DFT results

At the hybrid DFT (HSE06) level, trigonal Al1 Ga4 In1 N6 (P3, #143) (-1% [0001] uniaxial strain) shows a reflectance at 589 nm of 15.29 %, a refractive index at 589 nm of 2.284, an extinction coefficient at 589 nm of 0.000, a refractive index at 193 nm of 2.759 and an extinction coefficient at 193 nm of 0.781.
At the CHGNet 0.3.0 (machine-learned potential) level, Ge3Si (P21/m) (+2% biaxial strain in the (001) plane) shows a lowest optical phonon at the zone centre (negative if imaginary) of 36.10 cm⁻¹.